Computed values

When a gain peak (mostly the symmetric stretch of H bonded to Mo and Si) in the infrared difference spectrum (after less before, reacting groups only, field normal to the surface, 20 cm-1 line width) of the step SiH2Cl* → SiH2* + Cl* (earlier: SiH2Cl2 dissociates at its bond to Cl) on bare Mo(110) (1.1 nm² cell) is calculated with r2SCAN+rVV10 (remark: such values missed their lab check in r2SCAN+rVV10; the product may have lower forms), the ω_harm is 1578 cm⁻¹.
When the 2-cation-layer free-standing (110) slab of α-PbO2-structured SnO2 (Pbcn) (orientation given in the axes of a 4.7 × 5.7 × 5.2 Å cell, both faces clean) is calculated with one-shot HSE06 on r2SCAN+rVV10 orbitals and geometries (remark: not checked against measurements), the E_surf (mean of both faces) is 1.31 J m⁻², the energy relative to bulk rutile (P42/mnm) is 855.9 meV per cation and the energy of the parent bulk crystal relative to bulk rutile (P42/mnm) is 59.5 meV per cation.
When the band of the rock of CH3 bonded to C (mixed with the twist of CH2 bonded to C and Ir; the 3rd highest in wavenumber of 3 such; one mode per cell) at the reacting site after the step ZnEt* → Zn* + Et* (earlier: ZnEt2 dissociates at its bond to Et) on clean Ir(111) surface (1.0 nm² supercell) is calculated with rev-vdW-DF2 (remark: such values missed their lab check in r2SCAN+rVV10; the product may have lower forms), the ω_harm is 888 cm⁻¹.
When the removal of one surface atom as AuF(g) on Au(100) + 11.9 F/nm² (adsorbed on the bare surface) (surface unit cell of 1.34 nm²) is calculated with RPBE//r2SCAN+rVV10 (remark: not checked against measurements; a rebuilt layer, which a real surface needn't reach; an upper bound), the ΔE_rem (minimum over sites found, any ligands supplied by the surface) is 0.93 eV.